DFT results

compound; functional; remark; log10 of an upper bound on the high-pressure rate constant in s⁻¹ at 200 °C; log10 of an upper bound on the high-pressure rate constant in s⁻¹ at 300 °C; log10 of an upper bound on the high-pressure rate constant in s⁻¹ at 400 °C
gas-phase reaction Pb(OH) → Pb + OH; a collision-limit estimate on PBE0-D3(BJ); "not checked against measurements; spin-orbit coupling is treated only roughly"; -14.1; -9.1; -5.5
gas-phase reaction ZrMeCl3 → ZrCl3 + Me; a collision-limit estimate on ωB97M-V//PBE0-D3(BJ); not checked against measurements; -14.7; -9.1; -5.2
gas-phase reaction Hf(MeCp)I3 → Hf(MeCp)I2 + I; a collision-limit estimate on PBE0-D3(BJ); not checked against measurements; -19.8; -13.3; -8.8
the gas-phase reaction MnCp(CO)2(PEt3) → MnCp(CO)2 + PEt3; a collision-limit estimate on r2SCAN-D4//PBE0-D3(BJ); "not checked against measurements; a ground state's spin is unsure"; -3.7; 0.8; 3.9